HSE12s gives Ta$_2$Mo$_2$Si$_2$BC$_5$ [P3m1, no. 156] (pair in the far arrangement) a DOS within ~0.4 eV of E$_F$ of 0.354 states/eV per atom.
PET-OMat-S (machine-learned potential) gives a nitrogen atom occupying a carbon lattice site (N$_{C}$) (next to 3 Nb and 3 Zr) in ZrNb$_3$Al$_2$C$_2$ [P3m1, no. 156] (site fraction 1/8) a substitution energy of -1.4 eV.
r2SCAN+D3(BJ) gives a (1 1 0)-oriented Nb$_3$CN$_2$ surface [P2$_1$, no. 4] (8.8 Å slab) a calculated bandgap of 0.0 eV.
HSE predicts that a (1 1 0)-oriented Mg$_4$ZnGa surface [P4/mmm, no. 123] (9.2 Å slab) (remark: doubtful: it includes the strain energy of another functional's geometry) has a surface energy σ of 0.7 J m⁻².